When the band of the bend of CH bonded to two C and Ru (the 2nd highest in wavenumber of 6 such; one mode per cell) at the reacting site before the step O-Ru(C5H5)(CO)2* + H2O → O-Ru(OH)(CO)2* + CpH (earlier: RuCpEt(CO)2 binds at O-H and loses Et as C2H6) on (101) surface of α-cristobalite SiO2 with 4.9 Q³ silanols/nm² (cell area 1.6 nm²) is calculated with r²SCAN+rVV10 (remark: not checked against measurements), the infrared band strength per cell for out-of-plane polarisation is 0.0 km/mol. When interstitial Rh in monoclinic HfO2 [P21/c] (charge 0, spin 1/2, about C1 symmetry, nucleus: O with 3 Hf at 2.09 to 2.15 Å and 1 Rh at 2.17 Å, 2.17 Å from the atom with the most spin) is calculated with DD-PBE0 on HSE06 geometries (remark: this charge is never the stable one), the ¹⁷O isotropic hyperfine coupling constant is -31.7 MHz, the anisotropic ¹⁷O hyperfine coupling constant b (A∥ = a + 2b) is -9.03 MHz, the eQV_zz/h at the ¹⁷O nucleus is -2.41 MHz and the spin density integrated over the atom's Voronoi cell is 0.054 electrons.